First-principles data

aqueous [Sn(C3H2O4)(OH)2(H2O)2], octahedral, singlet, ligand bound by 2 carboxyl O; ligand, in any protonation state: malonate by ωB97M-V/SMD//B3LYP-D4 with no outer waters => q_IAO(Sn) 1.99 e, intrinsic atomic orbital charge on the malonate ligand -1.32 e, average IAO charge per hydroxide ligand -0.54 e, IAO group charge averaged over the water ligands 0.21 e, IAO charge on the most positive H 0.452 e
aqueous [Sn(H3SiO4)(OH)3(H2O)2], distorted octahedral, singlet, ligand bound by 1 O, protonated at O ×3; ligand, in any protonation state: silicate by ωB97M-V/SMD//B3LYP-D4 with no outer waters => q_IAO(Sn) 1.97 e, q_IAO(H3SiO4 ligand) -0.63 e, IAO group charge averaged over the water ligands 0.16 e, average IAO charge per hydroxide ligand -0.55 e, IAO charge on the most positive H 0.442 e
aqueous species Sn(OH)2(H2O)4²⁺, octahedral structure, 2S + 1 = 1 by ωB97M-V/SMD//B3LYP-D4 with no outer waters => q_IAO(Sn) 2.05 e, average IAO charge per hydroxide ligand -0.49 e, IAO group charge averaged over the water ligands 0.23 e, IAO charge on the most positive H 0.460 e
[Sn(NH3)(OH)4(H2O)](aq), distorted octahedral coordination, spin singlet by ωB97M-V/SMD//B3LYP-D4 with no outer waters => q_IAO(Sn) 1.94 e, intrinsic atomic orbital charge on the ammonia ligand 0.27 e, OH2 ligand group charge from intrinsic atomic orbital analysis 0.16 e, average IAO charge per hydroxide ligand -0.59 e, IAO charge on the most positive H 0.436 e
aqueous [SnF5(H2O)]⁻, octahedral, singlet by ωB97M-V/SMD//B3LYP-D4 with no outer waters => q_IAO(Sn) 2.16 e, mean partial charge per fluorine ligand in the intrinsic atomic orbital basis -0.67 e, OH2 ligand group charge from intrinsic atomic orbital analysis 0.21 e, IAO charge on the most positive H 0.452 e
aqueous [Sn(NH3)3(H2O)2]²⁺, roughly square pyramidal, singlet by ωB97M-V/SMD//B3LYP-D4 with no outer waters => q_IAO(Sn) 1.07 e, mean charge on an ammine (NH3) ligand from intrinsic atomic orbital analysis 0.26 e, IAO group charge averaged over the water ligands 0.08 e, IAO charge on the most positive H 0.420 e
aqueous species Sn(NH3)2(H2O)2²⁺, distorted seesaw, singlet by ωB97M-V/SMD//B3LYP-D4 with no outer waters => q_IAO(Sn) 1.16 e, mean charge on an ammine (NH3) ligand from intrinsic atomic orbital analysis 0.28 e, IAO group charge averaged over the water ligands 0.14 e, IAO charge on the most positive H 0.434 e
[SnF(OH)4(H2O)]⁻ in aqueous solution, octahedral structure, 2S + 1 = 1 by ωB97M-V/SMD//B3LYP-D4 with no outer waters => q_IAO(Sn) 1.97 e, IAO charge on the F ligand -0.71 e, average IAO charge per hydroxide ligand -0.60 e, OH2 ligand group charge from intrinsic atomic orbital analysis 0.15 e, IAO charge on the most positive H 0.432 e
aqueous [SnF3(OH)]²⁻, seesaw, singlet by ωB97M-V/SMD//B3LYP-D4 with no outer waters => q_IAO(Sn) 1.03 e, mean partial charge per fluorine ligand in the intrinsic atomic orbital basis -0.79 e, IAO charge on the hydroxide ligand -0.68 e, IAO charge on the most positive H 0.359 e
[SnCl(H2O)3]+ (solvent: water), seesaw geometry, singlet state by ωB97M-V/SMD//B3LYP-D4 with no outer waters => q_IAO(Sn) 1.10 e, IAO charge on the Cl ligand -0.55 e, IAO group charge averaged over the water ligands 0.15 e, IAO charge on the most positive H 0.438 e